DFT results

* Sc2Os3Si (P63/mmc): r²SCAN (remark: the magnetic order is undecided) magnetic moment 0.2 Bohr magnetons per atom
* BaTl2Pb2 (I4/mmm): r²SCAN atomic volume 36 Å^3/atom
* Ba(BH4)2 (Fm-3m): r²SCAN density 2.66 g/cm3, decomposition energy ΔE_d (compound minus competing phases) 15 meV/atom, cohesive energy E_c 3.46 eV/atom
* CaPbTe2 (P4/mmm): r2SCAN+rVV10 formation energy from the elements -1.2 eV/atom
* LiLu2Ir (Fm-3m): GGA-PBEsol formation energy from the elements -0.6 eV/atom
* sodium bismuth sulfide (C2/c): r²SCAN atomic volume 24 Å^3/atom
* Lu2NiPd (P4/mmm), wavelength: 633, thickness: 10: r²SCAN yellowness (b*) 12, metric chroma (C*) 14, solar absorptance of a flat surface 37 %, visible light transmittance of a film 10 nm thick 48 %, energy width of the hyperbolic regime 0.00 eV, reflectance contrast between polarisations at 633 nm 1 points
* SnGeCl2F2 (Pc): r2SCAN+rVV10 magnetic moment 0.0 Bohr magnetons per atom
* K5AuP2 (P63/mmc): r2SCAN+rVV10 (remark: without LO-TO splitting) top zone-centre optical mode 326 cm-1
* Li2Pb2Te3 (R-3m): DD-r2SCANH with spin-orbit coupling calculated bandgap energy 1.0 eV
* Th2Cu (I4/mcm): isotropic Eliashberg theory in PBEsol superconducting critical temperature T_c from the isotropic Eliashberg equations 3.1 K; vs observed: superconducting temperature = 3.49 K
* Mg2ScSbO6 (R3): G0W0 from r2SCAN (with r2SCAN's spin-orbit coupling added) calculated min. direct gap (G0W0, incl. SOC) 6.39 eV, lowest direct bandgap relative to the fundamental bandgap (one-shot GW with spin-orbit interaction) 0.03 eV
* Sc3InO (Pm-3m): PBEsol, at 300 K with vibrations finite-temperature volume V at 300 K (DFT-PBEsol, vibrations included) 17.18 Å^3/atom
* rubidium hexaiodoplatinate (I4/m), temperature: 300: r2SCAN+rVV10 four-phonon contribution to the total scattering rate of heat-carrying phonons at 300 K (BTE, r2SCAN) 23 %, r2SCAN BTE mean free path Λ_50 at 50% thermal conductivity accumulation at 300 K 5.6 nm
* Li2HgPb (P4/mmm): isotropic Eliashberg theory in PBEsol superconducting critical temperature T_c from the isotropic Eliashberg equations 1.8 K
* Zr2S (P63/mmc): r²SCAN formation energy from the elements -1.2 eV/atom
* ThCoIn5 (P4/mmm): GGA-PBEsol room-temperature resistivity 17 μΩ cm
* Bi2CrS4Cl (C2/m): r2SCAN+rVV10 magnetic moment 0.0 Bohr magnetons per atom
* LiMgBN2 (I-4m2): HSE electronic part of the relative permittivity (ε_el) 2.93, wavenumber of the lowest optical phonon at the Γ point 258 cm-1, highest zone-centre phonon wavenumber with the longitudinal-optical (LO) correction 1885 cm-1
* BaPdPtIn2 (I4mm): PBEsol with the coupling to phonons electronic heat capacity coefficient γ_el 9.27 mJ/(mol K²)
* yttrium monoselenide (P63/mmc): r²SCAN density 5.74 g/cm3, decomposition energy ΔE_d (compound minus competing phases) 21 meV/atom, cohesive energy E_c 5.31 eV/atom, density of states at the Fermi level 0.23 per eV per atom
* Bi3O2SCl3 (P4mm), start: r²SCAN: G0W0 from r2SCAN smallest vertical quasi-particle gap at the G₀W₀ level with an r²SCAN reference 1.76 eV, energy difference between the lowest direct and fundamental quasiparticle gaps (G₀W₀, r²SCAN starting point) 0.00 eV
* NaTaSeF4 (Cc): HSE calculated bandgap energy 2.8 eV
* Li2LaIn (Fm-3m): r²SCAN density 4.91 g/cm3, decomposition energy ΔE_d (compound minus competing phases) -56 meV/atom, cohesive energy E_c 2.78 eV/atom, density of states at the Fermi level 0.22 per eV per atom